DFT results

Calculations on a vacancy of Ge in rutile GeO2 [P42/mnm] (charge -2, spin 1, about Ci symmetry, nucleus: Ge with 6 O at 1.87 to 1.94 Å, 3.27 Å from the atom with the most spin, mean of 2 alike) with DD-PBE0 on HSE06 geometries yield a nuclear quadrupole coupling constant CQ of ⁷³Ge of 17.6 MHz and a spin-up minus spin-down electron count in the atom's Voronoi cell of -0.001 electrons.